According to HSE06 at r2SCAN's lattice, Mn_Ga–Li_Ga in alpha-GaN (charge -2, Cs symmetry) has a mean distance from Li to 3 N neighbours (for the defect's Li) of 2.026 Å.